DFT results

With r2SCAN molecular dynamics, we obtain for one impact of a neutral 25 eV F atom on freestanding 1LG (incident along the normal, aimed at a point 0.1 Å from the highest C atom, on a line that passes 0.10 Å from C at the top and 1.36 Å from C at the top, slab at 0 K) (remark: an atom too slow to escape was removed all the same; one trajectory, not a mean) a kinetic energy of all atoms neither sputtered nor reflected at the end of the run (179 fs) of 9.44 eV, a change in potential energy ΔU at the end of the trajectory, t = 179 fs of 13.91 eV and an energy dissipated by the damping representing the surrounding solid by the end of the 179 fs run of 2.20 eV.

Calculations on one impact of a neutral 25 eV F atom on Si(100)-(2×1) with Br-saturated dimers (1 Br on each dimer Si) (0° incidence, line of flight 0.93 Å from Br located 2.1 Å above the top and 0.70 Å from Si located at the top, surface temperature 0 K) with r2SCAN molecular dynamics (remark: one trajectory, not a mean) yield a kinetic energy of all atoms neither sputtered nor reflected at the end of the run (582 fs) of 6.53 eV, a change in potential energy ΔU at the end of the trajectory, t = 582 fs of 9.12 eV and an energy dissipated by the damping representing the surrounding solid by the end of the 582 fs run of 9.26 eV.

Calculations on one impact of a neutral 50 eV Ar atom on clean Si0.5Ge0.5(100) with the p(2×2) buckled-dimer reconstruction (incident at 55° from the normal, on a line that passes 0.66 Å from Si 3.0 Å below the top and 1.91 Å from Si 1.8 Å below the top, slab at 0 K) with r2SCAN molecular dynamics (remark: one trajectory, not a mean) yield a kinetic energy of all atoms neither sputtered nor reflected at the end of the run (608 fs) of 8.31 eV, a change in potential energy ΔU at the end of the trajectory, t = 608 fs of 16.75 eV and an energy dissipated by the damping representing the surrounding solid by the end of the 608 fs run of 20.97 eV.

Calculations on one impact of a neutral 25 eV Ar atom on α-Al2O3(0001) covered by 15.3 bridging OH groups per nm² (0° incidence, line of flight 1.44 Å from H located 0.8 Å above the top and 0.95 Å from O located at the top, surface temperature 0 K) with r2SCAN molecular dynamics (remark: the total energy wasn't well conserved; one trajectory, not a mean) yield a kinetic energy of all atoms neither sputtered nor reflected at the end of the run (294 fs) of 6.17 eV, a change in potential energy ΔU at the end of the trajectory, t = 294 fs of 6.21 eV and an energy dissipated by the damping representing the surrounding solid by the end of the 294 fs run of 8.93 eV.